Simulation summary

Q: What does r2SCAN give for antiperovskite Sc3AlN?
A: The total magnetic moment per atom is 0.0 μB per atom.

Task: estimate the r2SCAN result for Nb4PdSn2Si (I4/mcm).
Answer: total magnetic moment per atom 0.0 μB per atom

Task: estimate the r²SCAN+rVV10 result for AcTe (Fm-3m).
Answer: total magnetic moment per atom 0.0 μB per atom

Q: What does HSE06 give for LiGaGeO4 (Imma)?
A: The total magnetic moment per atom is 0.0 μB per atom.

Task: estimate the r2SCAN result for Cu2WSe4 (I-42m).
Answer: total magnetic moment per atom 0.0 μB per atom

Q: What does r²SCAN+rVV10 give for Na2LiAlF6 (I4_1/acd)?
A: The total magnetic moment per atom is 0.0 μB per atom.

Q: What does r2SCAN give for MgHfS2 (P6_3/mmc)?
A: The total magnetic moment per atom is 0.0 μB per atom.

Task: estimate the PBEsol result for TaWB3 (Cmcm).
Answer: total magnetic moment per atom 0.0 μB per atom